[r²SCAN] amorphous InGaZnO_x (In/Ga/Zn molar ratio 1/4/1), O atom (bonded to 3 Ga at 1.90 to 1.94 Å), quenched, defect-free, sample ID 7 (remark: such values missed their lab check; a learned potential made the glass): quadrupole coupling C_Q of ¹⁷O = 5.56 MHz, field-gradient asymmetry η = 0.33
[r²SCAN ΔSCF on r²SCAN+rVV10 geometries] amorphous Ta2O5 with 4.7 OH per nm², Si atom (in C5H16NSi, which has no bond to the surface; bonded to 3 C and N) of reacted SiMe3(NMe2) (turned into C5H16NSi (with H from the slab, with no bond to the surface)), coverage 0.79 per nm² (remark: its lab check passed, but had no case like this; one small patch, and a learned potential made the glass; the surface is metastable, as it has a lower form; other products may be lower): core-level Si 2p3/2 binding energy (from the vacuum level of the adsorbate-free surface, calibrated to one measured line) = 106.48 eV
[r²SCAN with HSE06 band edges] cubic zinc sulfide, zinc-site barium (BaZn) (remark: such peaks were too low in GaN): emission peak if radiative (electron capture at charge +1) = 2.55 eV
[ωB97M-V//ωB97X-D3(BJ)] the gas-phase dissociation Ga(NH2)(NHtBu)2⁺ → Ga(NHtBu)2 + NH2⁺ (remark: not checked against measurements): dissociation energy at 0 K = 7.30 eV
[r²SCAN] hexagonal aluminum nitride in P6₃mc, Ti on Al's site at the threading edge (a-type) dislocation, Burgers vector 1/3⟨11-20⟩, line along [0001], glide plane (1-100), core structure: 4 ring, one defect per 10.0 Å of line: distance from Ti to its nearest atom (at the core, charge 0) = 2.14 Å, Löwdin charge of Ti (at the core, charge 0) = 1.31 e, Hirshfeld moment of Ti (at the core, charge 0) = 0.86 μB, distance of its best site from the core's centre (charge 0) = 0.3 Å, excess Voronoi volume of its best site in the clean core (charge 0) = 8.5 %
[RPBE//rev-vdW-DF2] splitting of Ni(CH₃)Cl* into co-products NiCl* and CH₃* on the (111) face of nickel: activation barrier from the adsorbed reactant = 0.51 eV
[DD-PBE0 on HSE06 geometries] ordered Hf₀.₅Zr₀.₅O₂ in Pc, hydrogen-tungsten pair (Hᵢ–W(Hf)), polar orthorhombic phase, Hf and Zr in alternate (001) planes, charge 0, spin 1/2, about C1 symmetry, nucleus: O with 1 W at 2.05 Å, 1 H at 2.06 Å, 1 Hf at 2.09 Å and 1 Zr at 2.21 Å, 2.05 Å from the atom with the most spin: isotropic ¹⁷O hyperfine coupling a = 2.95 MHz, axial ¹⁷O hyperfine coupling b (A∥ = a + 2b) = -6.36 MHz, quadrupole coupling eQVzz/h of ¹⁷O = -3.31 MHz, net spin on the atom (in its Voronoi cell) = 0.044 electrons
[GGA-PBEsol] cubic niobium in Im3̄m, interstitial B at the 1/2⟨111⟩ screw dislocation, 1/2⟨111⟩ dislocation, line along ⟨111⟩, one defect every 8.5 Å along the dislocation (remark: the same calculation in r2SCAN missed its lab check in other metals): binding energy to the dislocation (positive if they attract) = 0.58 eV
[ωB97X-D3(BJ)] the reactant complex of the gas-phase silylation RhCl3 + SiHCl3 → Rh(SiCl3)Cl2 + HCl, singlet: Rh-Cl distance (bond that the reaction breaks) = 2.22 Å, Rh-Cl Mayer bond order (bond that the reaction breaks) = 1.00, H-Si distance (bond that the reaction breaks) = 1.88 Å, H-Si Mayer bond order (bond that the reaction breaks) = 0.28, Rh-Si distance (bond that the reaction forms) = 2.27 Å, Rh-Si Mayer bond order (bond that the reaction forms) = 0.83
[HSE06-D3(BJ)//r²SCAN+rVV10] (0001)-oriented α-Al₂O₃ with a hydroxylated surface, 15.3 bridge-bonded OH per nm², reaction O-AlBr2* + H2O → O-AlBr(OH)* + HBr (co-reactant's ligand exchange; following O-H* + AlBr3 → O-AlBr2* + HBr; the grafted Al is bonded to one O and two OH of the surface), 1.37 nm² slab cell (remark: not checked against measurements): adsorption energy before reaction (negative if bound) = -0.75 eV
[G0W0@ωB97X-D3(BJ)//ωB97X-D3(BJ)] gaseous MgPhCl, name: chloro(phenyl)magnesium: binding energy of occupied level 1 (counted from the highest, with levels of like energy grouped) = 9.2 eV
[DD-PBE0 on HSE06 geometries] InGaZnO4 in P2/m, Tc on Ga's site, Ga and Zn ordered in rows, charge 0, spin 2, about Cs symmetry, nucleus: In with 6 O at 2.15 to 2.29 Å, 3.77 Å from the atom with the most spin: quadrupole coupling eQVzz/h of ¹¹⁵In = 224 MHz, net spin on the atom (in its Voronoi cell) = 0.003 electrons
[HSE06 on r²SCAN geometries] amorphous In-Zn-O with In:Zn = 2:1, O atom (bonded to 2 In and 2 Zn; 2.57 Å from the defect) at an O vacancy holding two H (charge +2; as one H on metal and a hydroxyl; the missing O was bonded to 4 In; nearest metals In at 2.1 Å, In at 2.3 Å, In at 2.3 Å, In at 2.7 Å and Zn at 3.7 Å) (remark: such values missed their lab check; a learned potential made the glass): quadrupole coupling C_Q of ¹⁷O = 3.70 MHz
[rev-vdW-DF2] the reaction O2* → 2 O* on Ir(211) precovered with 1.6 hfac per nm², 1.82 nm² cell, hfac: hexafluoroacetylacetonate (remark: this method missed its lab check on clean surfaces' barriers; any barrier to entering the layer is left out): energy of the transition state relative to the gas-phase reactant = -2.79 eV
[PBEsol on r²SCAN geometries] cubic hafnium nitride in Fm3̄m, hafnium-site iridium (IrHf) (remark: not checked against measurements): solution energy (against bulk Ir and bulk Hf) = 5.43 eV
[PBE0-D3(BJ)/SMD//B3LYP-D4] H₃PO₄ cleavage of the Ti-N bond in Ti(NH₂)₃-NHTi(NH₂)₃, a cluster model of N-rich Ti nitride, in aqueous solution, microsolvated by 3 additional H2O, etchant at 1 M, associative route (new group binds the metal first), not the lowest identified (remark: this method missed its lab check; the metal has fewer neighbors than in many solids, so may react far more easily than its film; the metal may hold too few waters; ωB97M-V's barriers on metals are below measured ones; forms with a further bridge, which can be much lower, were left out): Gibbs energy barrier at 25 °C (largest rise from the reactants or any minimum reached first) = 59.9 kJ/mol
[PBE0-D3(BJ)//ωB97X-D3(BJ)] gas-phase ligand exchange CpNi(allyl) + SiCl₄ → CpNiCl + SiCl₃CH₂CHCH₂ (remark: not checked against measurements): reaction enthalpy at 298 K = -9.0 kJ/mol
[r²SCAN] Si vacancy near the interface of HfO₂/SiO₂ on Si₀.₇₅Ge₀.₂₅(001) pseudomorphically strained to Si, 4.5 Å into the Si0.75Ge0.25 from interface 4, the lower (001) face of Si0.75Ge0.25 against SiO2, at a site bonded to 1 Ge + 3 Si, Fermi level at the VBM of Si0.75Ge0.25, against Si (remark: one site in one model; includes a wider rearrangement of the stack; not checked against measurements): formation energy (charge 0) = 3.16 eV
[RPBE+D4] diffusion of the interstitial H in bulk θ-CuAl2 (remark: the same calculation in r2SCAN missed its lab check; the path in the bulk is nearly flat, and its top is unsure): migration barrier = 0.04 eV
[RPBE ΔSCF on r²SCAN+rVV10 geometries] uncovered (110) face of tungsten, surface W atom (bonded to 10 W, and to 2 Cl of the adsorbate; 0.1 Å above the adsorbate-free surface's top heavy atom) beside reacted PCl3 (split into P (on W) and 3 × Cl (on W)), coverage 0.88 × 10¹⁴ cm⁻² (remark: its lab check passed, but had no case like this; other products may be lower): core-level W 4f7/2 binding energy (from the Fermi level, calibrated to one measured line) = 31.39 eV, core-level W 4f7/2 binding-energy shift (relative to the substrate's own line) = 0.00 eV
[r²SCAN+rVV10] α-cristobalite SiO₂(101) slab bearing 4.9 single silanols (≡Si-OH) per square nanometer of surface, band of the C-C stretch of CH3 bonded to C (mixed with the symmetric N-C stretch of CH2 bonded to C and N; rock of CH3 bonded to C; the 2nd highest in wavenumber of 3 such; one mode per cell) at the reacting site after the step O-H* + SiMe3(NEt2) → O-SiMe2(NEt2)* + CH4, lateral cell size 1.6 nm² (remark: the product may have lower forms): mean length of the stretching bonds = 1.521 Å, Cartesian force constant between the bond's two atoms (along the bond) = 18.3 eV/Å², share of the named motion in the band = 42 %
[r²SCAN+rVV10] individual Cr atom on an uncovered GaN(101̄0) substrate (remark: a lower site may have been missed; the adatom is metastable, as it's lower once it enters or rearranges the surface): distance to the nearest N atom (at its lowest site) = 1.94 Å, height above the clean surface's outermost atom (at its lowest site) = 1.66 Å, Bader charge (at its lowest site) = 0.66 e, magnitude of its Hirshfeld spin moment (at its lowest site) = 4.18 μB
[RPBE on rescaled rev-vdW-DF2 geometries] interstitial sulfur beneath the stepped Ru(101̄5) surface, 1.0 S atoms/nm², lowest-energy site 2.15–4.3 Å below the surface (remark: the same calculation in rev-vdW-DF2 missed its lab check on pure metals; a host atom moved far off its site; metastable, as a structure with a displaced host atom lies over 1 eV lower): absorption energy (S taken from gaseous H2S minus H2, negative if exothermic) = 3.88 eV, energy relative to S on the surface = 6.17 eV
[DD-r²SCAN] cubic magnesium oxide in Fm3̄m, oxygen-site carbon (CO), M_tot = 0 μ_B at q = +6, M_tot = 1 μ_B at q = +5 (remark: it has rearranged away from the named sites; one charge is never the lowest (negative U); an unsure charge correction; such values missed their lab check): emission width at 0 K (electron capture at charge +6) = 0.73 eV
[r²SCAN] cubic gold in Fm3̄m, substitutional osmium impurity (OsAu): Bader charge of Os = 0.29 e, magnetic moment of Os = 1.18 μB, relaxation volume = -2.6 Å³, shortest Os-Au distance = 2.86 Å
[RPBE//rev-vdW-DF2] fragmentation of adsorbed Mo(PF₃)₆ into Mo(PF₃)₅ and PF₃ adspecies on Si-terminated Mo₅Si₃(110) (remark: this method puts whole depositions too far uphill): reaction energy (each species adsorbed separately) = 0.47 eV
[r²SCAN] monoclinic HfO2 in P21/c, Ba on Hf's site next to interstitial H, in its lowest form at each charge (remark: not checked against measurements): relaxation volume (charge -1, Fermi level at the valence band top) = 19.9 Å³, relaxation volume (charge -1, Fermi level at the conduction band bottom) = 19.0 Å³, slope of the formation energy with tensile biaxial strain in the (001) plane (charge -1, Fermi level at the valence band top) = -441 meV/%, slope of the formation energy with tensile strain under uniaxial stress along [100] (charge -1, Fermi level at the valence band top) = -167 meV/%
[CCSD(T) with measured sublimation enthalpies] reaction Cu(P(CH3)3)Cp(g) + 17/2 H2O2(g) → Cu(s) + P(CH3)3(g) + CO2(g) + 4 CO(g) + 11 H2O(g): reaction enthalpy at 298 K = -25.66 eV
[r²SCAN+rVV10//rev-vdW-DF2] the reaction SiI3OC(CH3)(CHC(CH3)(O))* → acac* + SiI3* on Co/Si-terminated CoSi2(110), acac: acetylacetonate (remark: the same calculation in rev-vdW-DF2 missed its lab check; a lower path, on which other bonds change too, may exist): energy of the transition state relative to the gas-phase reactant = -1.77 eV
[r²SCAN+rVV10] LaAlO₃ with an amorphous structure, reaction Al-O + H2O → Al-OH + H-O of one molecule with one Al-O bond, single representative site, bond length 1.73 Å, nearest neighbors 4 O for the attacked Al and 2 Al and 2 La for the leaving O, whose other bonds lie at 84°, 118° and 131° to the breaking bond (remark: not checked against measurements; a learned potential made the glass; other bonds change too; the search is unsure in glasses with a metal): energy of the molecule beside the bond before it reacts (relative to the free gas and the empty glass) = -0.44 eV
[r²SCAN+rVV10] 2×1 reconstructed (001) surface of 3C-SiC covered with H, neutral N atom on C's site, 1.52 nm² slab cell (remark: this method missed its lab check): segregation energy from the eighth atomic layer to the second atomic layer (negative if favourable) = 0.26 eV, segregation energy from the eighth atomic layer to the fourth atomic layer (between the dimer rows) (negative if favourable) = 0.17 eV, segregation energy from the eighth atomic layer to the fourth atomic layer (under a dimer row) (negative if favourable) = 0.16 eV, segregation energy from the eighth atomic layer to the sixth atomic layer (negative if favourable) = 0.11 eV
[HSE06 on r²SCAN geometries] amorphous InGaZnO_x (In/Ga/Zn molar ratio 4/1/1), O atom (bonded to 2 In and 1 Ga at 1.79 to 2.14 Å), quenched, defect-free, sample ID 6 (remark: such values missed their lab check; a learned potential made the glass): quadrupole coupling C_Q of ¹⁷O = 5.51 MHz